DFT results

In2MoS2 (space group P-6m2) (wavelength: 633, thickness: 10) was studied in r2SCAN+rVV10, for the best-conducting or the mean polarisation (remark: above a zero of ε1 at 2.59 eV that is too damped to count), where its energy of the lowest plasmon for the best-conducting or the mean polarisation equals 9.20 eV.
BaThTe2 (space group P63/mmc) was studied in r2SCAN, for the best-conducting or the mean polarisation, where its energy of the lowest plasmon for the best-conducting or the mean polarisation equals 11.42 eV.
Mo2In9S4 (space group P-3m1) (wavelength: 633, thickness: 10) was studied in r2SCAN+rVV10, for the best-conducting or the mean polarisation, where its energy of the lowest plasmon for the best-conducting or the mean polarisation equals 9.40 eV.
Within r2SCAN, for the best-conducting or the mean polarisation, Li5MgSn2 (space group I-42d) is found to have an energy of the lowest plasmon for the best-conducting or the mean polarisation of 1.47 eV.